PtIrNbW [Pmm2]
functional: PW91
density of states N(E) averaged over approximately EF ± 0.2 eV: 0.698 states/eV per atom
average electron speed at the Fermi level: 4.392 10⁵ m/s

Mg10TlCd [C2]
functional: r²SCAN
density of states N(E) averaged over approximately EF ± 0.4 eV: 0.344 states/eV per atom